Simulation summary

When Co$_{2}$N [No. 58] (shear strain of +1.8% between the [001] and [100] directions) is calculated with PET-OMAD-S (machine-learned potential), the E(ε) − E(0) is 0.842 meV atom⁻¹ and the shear stress σ$_{s}$ is 1.717 GPa.
When KHI$_{2}$ [No. 140] (-1.5% isotropic strain within the (001) plane) is calculated with PBEsol+D3(BJ), the E(ε) − E(0) is 1.852 meV atom⁻¹ and the average in-plane stress (σ$_{xx}$ + σ$_{yy}$)/2 (tensile > 0) is -0.575 GPa.
When Sr2SiF8 [C2/m] (+2% uniaxial strain along [001]) is calculated with SevenNet-l3i5 (machine-learned potential), the E(ε) − E(0) is 1.782 meV atom⁻¹ and the uniaxial stress (tension positive) is 1.891 GPa.
We ran DFT (r2SCAN) on YSc$_{2}$InN$_{4}$ [No. 65] (-0.5% isotropic strain within the (001) plane) and found that its E(ε) − E(0) is 0.930 meV atom⁻¹ and its average in-plane stress (σ$_{xx}$ + σ$_{yy}$)/2 (tensile > 0) is -2.078 GPa.
When wurtzite-derived Zn$_{2}$PN$_{3}$ (+1% isotropic strain within the (010) plane) is calculated with DFT (r2SCAN), the E(ε) − E(0) is 2.403 meV atom⁻¹ and the average in-plane stress (σ$_{xx}$ + σ$_{yy}$)/2 (tensile > 0) is 3.655 GPa.
We ran HISS on BaTiAs$_{2}$ [No. 194] (+3.6% isotropic strain within the (0001) plane) and found that its E(ε) − E(0) is 21.36 meV atom⁻¹ and its average in-plane stress (σ$_{xx}$ + σ$_{yy}$)/2 (tensile > 0) is 3.862 GPa.
When CsAuSe$_{3}$ [No. 15] (shear strain of +3.6% between the [001] and [010] directions) is calculated with DFT-PBEsol, the E(ε) − E(0) is 0.549 meV atom⁻¹ and the shear stress σ$_{s}$ is 0.163 GPa.
When Sr$_{2}$Sb$_{2}$O$_{7}$ [No. 74] ((001) plane strained biaxially by -2.4%, remaining dimensions unchanged) is calculated with MACE-MPA-0 (machine-learned potential), the E(ε) − E(0) is 17.37 meV atom⁻¹ and the average in-plane stress (σ$_{xx}$ + σ$_{yy}$)/2 (tensile > 0) is -8.765 GPa.
When ordered Ga$_{0.5}$Al$_{0.5}$P [No. 156] (shear strain of +2.4% between the [1$\bar{1}$00] and [0001] directions) is calculated with GFN1-xTB (tight binding), the E(ε) − E(0) is 1.215 meV atom⁻¹ and the shear stress σ$_{s}$ is 0.753 GPa.
We ran GFN1-xTB (tight binding) on ordered Ge$_{0.5}$Si$_{0.5}$C [No. 187] (+0.5% [1$\bar{1}$00] uniaxial strain) (remark: doubtful: it relaxed to a cell whose proportions differ from the given one's by over 8%) and found that its E(ε) − E(0) is 0.432 meV atom⁻¹ and its uniaxial stress (tension positive) is 1.519 GPa.
When Ta$_{3}$Mn$_{3}$Ir$_{3}$Al$_{2}$Tl [No. 44] (-2.25% isotropic strain within the (001) plane) is calculated with DFT-PBEsol, the E(ε) − E(0) is 17.08 meV atom⁻¹ and the average in-plane stress (σ$_{xx}$ + σ$_{yy}$)/2 (tensile > 0) is -8.303 GPa.
When CdHg$_{5}$S$_{2}$Se$_{4}$ [No. 1] ((001) plane strained biaxially by +1%, remaining dimensions unchanged) is calculated with r²SCAN+D3(BJ), the E(ε) − E(0) is 2.061 meV atom⁻¹ and the average in-plane stress (σ$_{xx}$ + σ$_{yy}$)/2 (tensile > 0) is 1.162 GPa.
We ran r²SCAN+SOC on NaCaLaBr$_{6}$ [No. 143] (-1.5% isotropic strain within the (11$\bar{2}$0) plane) and found that its E(ε) − E(0) is 2.031 meV atom⁻¹ and its average in-plane stress (σ$_{xx}$ + σ$_{yy}$)/2 (tensile > 0) is -0.766 GPa.
We ran MS1 on KCuCl$_{2}$ [No. 122] (-0.75% isotropic strain within the (001) plane) and found that its E(ε) − E(0) is 0.648 meV atom⁻¹ and its average in-plane stress (σ$_{xx}$ + σ$_{yy}$)/2 (tensile > 0) is -0.403 GPa.
We ran PET-OMat-S (machine-learned potential) on LaCoP [No. 109] (-0.8% isotropic strain within the (001) plane) and found that its E(ε) − E(0) is 1.074 meV atom⁻¹ and its average in-plane stress (σ$_{xx}$ + σ$_{yy}$)/2 (tensile > 0) is -1.156 GPa.
When Cu2CdGeTe4 [I-42m] (-1.6% uniaxial strain along [001]) is calculated with AM05, the E(ε) − E(0) is 0.855 meV atom⁻¹ and the uniaxial stress (tension positive) is -0.573 GPa.
We ran CHGNet 0.3.0 (machine-learned potential) on A15 V3Pt [Pm-3n] (+0.8% biaxial strain in the (001) plane) and found that its E(ε) − E(0) is 1.305 meV atom⁻¹ and its average in-plane stress (σ$_{xx}$ + σ$_{yy}$)/2 (tensile > 0) is 1.972 GPa.
We ran MEAM (force field) on YPd [Cmcm] (+2.4% uniaxial strain along [010]) and found that its E(ε) − E(0) is 6.821 meV atom⁻¹ and its uniaxial stress (tension positive) is 3.900 GPa.
When ordered Ga$_{0.25}$Al$_{0.75}$N [No. 38] (-1.5% isotropic strain within the (001) plane) is calculated with DFT-PBEsol, the E(ε) − E(0) is 4.300 meV atom⁻¹ and the average in-plane stress (σ$_{xx}$ + σ$_{yy}$)/2 (tensile > 0) is -4.294 GPa.
When CuPt$_{4}$ [No. 87] (+0.8% isotropic strain within the (001) plane) is calculated with MEAM (force field), the E(ε) − E(0) is 0.903 meV atom⁻¹ and the average in-plane stress (σ$_{xx}$ + σ$_{yy}$)/2 (tensile > 0) is 1.265 GPa.
When ordered In$_{0.6}$Al$_{0.4}$Sb$_{0.4}$As$_{0.6}$ [No. 160] (-2% [1$\bar{1}$00] uniaxial strain) is calculated with hybrid DFT (HSE06), the E(ε) − E(0) is 3.179 meV atom⁻¹ and the uniaxial stress (tension positive) is -1.697 GPa.
We ran r²SCAN+rVV10+SOC on K2ThBr6 [P-31m] ([11-20] axis strained by +2%, remaining dimensions unchanged) and found that its E(ε) − E(0) is 0.939 meV atom⁻¹ and its uniaxial stress (tension positive) is 0.380 GPa.
When LiScC [F-43m] (-2% uniaxial strain along [111]) is calculated with SCAN, the E(ε) − E(0) is 2.244 meV atom⁻¹ and the uniaxial stress (tension positive) is -2.735 GPa.
We ran PET-MAD-S 1.6+D3(BJ) (machine-learned potential) on K2S2O5 [P21/m] (-1.5% biaxial strain in the (001) plane) and found that its E(ε) − E(0) is 1.632 meV atom⁻¹ and its average in-plane stress (σ$_{xx}$ + σ$_{yy}$)/2 (tensile > 0) is -1.036 GPa.
When InAl$_{2}$NAs$_{2}$ [No. 156] (-3% isotropic strain within the (0001) plane) is calculated with vdW-DF3-opt2, the E(ε) − E(0) is 20.45 meV atom⁻¹ and the average in-plane stress (σ$_{xx}$ + σ$_{yy}$)/2 (tensile > 0) is -5.339 GPa.
When wurtzite AlSb (-2.25% isotropic strain within the (0001) plane) is calculated with DFT (r2SCAN), the E(ε) − E(0) is 12.46 meV atom⁻¹ and the average in-plane stress (σ$_{xx}$ + σ$_{yy}$)/2 (tensile > 0) is -3.104 GPa.
When Si$_{3}$GeSn$_{2}$ [No. 156] (-1.5% isotropic strain within the (0001) plane) is calculated with DFT (r2SCAN), the E(ε) − E(0) is 5.941 meV atom⁻¹ and the average in-plane stress (σ$_{xx}$ + σ$_{yy}$)/2 (tensile > 0) is -2.519 GPa.
We ran r²SCAN+D3(BJ)-ATM on Mg$_{2}$SiO$_{4}$ [No. 164] (+2% isotropic strain within the (0001) plane) and found that its E(ε) − E(0) is 6.162 meV atom⁻¹ and its average in-plane stress (σ$_{xx}$ + σ$_{yy}$)/2 (tensile > 0) is 4.597 GPa.
We ran DFT-PBEsol on ordered Ga$_{0.5}$Al$_{0.5}$N [No. 160] (+2.4% isotropic strain within the (0001) plane) and found that its E(ε) − E(0) is 16.70 meV atom⁻¹ and its average in-plane stress (σ$_{xx}$ + σ$_{yy}$)/2 (tensile > 0) is 10.20 GPa.
We ran AM05 on rocksaline MgMoN$_{2}$ ((10$\bar{1}$0) plane strained biaxially by -4.5%, remaining dimensions unchanged) and found that its E(ε) − E(0) is 85.80 meV atom⁻¹ and its average in-plane stress (σ$_{xx}$ + σ$_{yy}$)/2 (tensile > 0) is -35.19 GPa.
We ran DFT (r2SCAN) on wolframite-type InNbO$_{4}$ (shear strain of +3% between the [100] and [010] directions) and found that its E(ε) − E(0) is 2.034 meV atom⁻¹ and its shear stress σ$_{s}$ is 1.803 GPa.
When SrCu$_{2}$O$_{2}$ [No. 141] ([110] axis strained by +1.6%, remaining dimensions unchanged) is calculated with DFT (r2SCAN), the E(ε) − E(0) is 1.108 meV atom⁻¹ and the uniaxial stress (tension positive) is 1.495 GPa.